Calculated properties

formula & symmetry & functional & remark & result \\
\hline
tetragonal LaYBi & P4/nmm, No. 129 & DFT-r2SCAN & - & maximum local moment m$_{max}$ 0.19 μB; μ_0M_s 0.02 T; absolute spin polarisation at the Fermi level 42 % \\
Sr7CaMnTi7O24 & R3m & r²SCAN+U+rVV10 & - & maximum local moment m$_{max}$ 2.56 μB; μ_0M_s 0.00 T; magnetic energy difference ΔE = E$_{other}$ − E$_{FM}$ (lowest-energy other order) -3 meV per magnetic atom \\
tetragonal GaCrTeO$_{6}$ & P4$_{2}$nm, No. 102 & DFT-r2SCAN & - & maximum local moment m$_{max}$ 2.40 μB; μ_0M_s 0.00 T; magnetic energy difference ΔE = E$_{other}$ − E$_{FM}$ (lowest-energy other order) -3 meV per magnetic atom \\
orthorhombic ZnFeRhO$_{4}$ & Imma, No. 74 & DFT-HSE06 & - & maximum local moment m$_{max}$ 4.05 μB; μ_0M_s 0.00 T; magnetic energy difference ΔE = E$_{other}$ − E$_{FM}$ (lowest-energy other order) -4 meV per magnetic atom \\
rhombohedral La$_{7}$Mo$_{7}$O$_{30}$ & R$\bar{3}$, No. 148 & r²SCAN+U & the magnetic order is undecided & maximum local moment m$_{max}$ 1.67 μB; μ_0M_s 0.06 T; magnetic energy difference ΔE = E$_{other}$ − E$_{FM}$ (lowest-energy other order) 0.0 meV per magnetic atom \\
monoclinic Nb$_{15}$VN$_{20}$ & Cm, No. 8 & DFT-r2SCAN & - & maximum local moment m$_{max}$ 1.16 μB; μ_0M_s 0.00 T; absolute spin polarisation at the Fermi level 0.00 %; magnetic energy difference ΔE = E$_{other}$ − E$_{FM}$ (lowest-energy other order) -23 meV per magnetic atom \\
hexagonal Er$_{2}$FeOs$_{3}$ & P6$_{3}$/mmc, No. 194 & DFT-r2SCAN & 4f moments left out & maximum local moment m$_{max}$ 2.81 μB; μ_0M_s 0.25 T; absolute spin polarisation at the Fermi level 39 %; magnetic energy difference ΔE = E$_{other}$ − E$_{FM}$ (lowest-energy other order) 4 meV per magnetic atom \\
tetragonal GdAuTe$_{2}$ & P$\bar{4}$2$_{1}$m, No. 113 & r²SCAN+rVV10 & the magnetic order is undecided & maximum local moment m$_{max}$ 7.02 μB; μ_0M_s 0.00 T; magnetic energy difference ΔE = E$_{other}$ − E$_{FM}$ (lowest-energy other order) -1 meV per magnetic atom \\